Mg₁₄AlSi (#38); r2SCAN; (ρλ)_max (worst transport axis) 17.2 ×10⁻¹⁶ Ω m²
InCr₅S₈ (#1); HSE06; calculated band gap Eg 1.66 eV